With r2SCAN+rVV10//rev-vdW-DF2, we obtain for Mo(C6H6)2* dissociation into Mo(C6H6)* and C6H6* on Mo(110) with 4.6 preadsorbed NH per nm² (simulation cell of 1.75 nm² in the surface plane) (remark: the same calculation in rev-vdW-DF2 missed its lab check on clean surfaces' barriers; any barrier to entering the layer is left out; the saddle is mainly another motion than the bond's breaking) a transition-state level on the energy profile, with the gas-phase reactant as zero of -0.43 eV. With RPBE//rev-vdW-DF2, we obtain for the reaction O2* → 2 O* on Ru(0001) precovered with 11.8 O per nm² (1.02 nm² cell) (remark: any barrier to entering the layer is left out) a transition-state level on the energy profile, with the gas-phase reactant as zero of 0.01 eV. Calculations on the surface reaction NH3_ads → NH2_ads + H_ads on Ir(111) with 13.6 × 10¹⁴ cm⁻² of preadsorbed F (simulation cell of 1.03 nm² in the surface plane) with rev-vdW-DF2 (remark: this method missed its lab check on clean surfaces' barriers; any barrier to entering the layer is left out) yield a transition-state level on the energy profile, with the gas-phase reactant as zero of -0.84 eV. Calculations on the surface reaction *HF → *F + *H on the Rh(111) surface already carrying 13.9 fluorine atoms per nm² (simulation cell of 1.01 nm² in the surface plane) with optB88-vdW//rev-vdW-DF2 (remark: the same calculation in rev-vdW-DF2 missed its lab check on clean surfaces' barriers; the top lies below the separated reactants or products) yield a transition-state level on the energy profile, with the gas-phase reactant as zero of 2.25 eV and an ETS(covered) − ETS(clean), both relative to the gas phase of 1.88 eV.